{"formula": "C3 Hf2 Ti1", "sg": "#164", "xc": "PET-OMat-S (machine-learned potential)", "bulk modulus B [GPa]": 232}